Calculated properties

Crystal  Space group  System  Method  Result
Ti3CN2  C2/m  -  r2SCAN  lattice parameter a 9.540 angstrom; lattice parameter b 4.266 angstrom; c 6.044 angstrom; crystallographic density D_x 5.224 g/cm3; nearest-neighbor distance averaged over all atoms 2.117 angstrom; β angle of the conventional unit cell 108.4 degrees
(001)-oriented rock-salt sodium fluoride surface  -  6.8 Å film  LDA  γ_surf 0.40 J/m²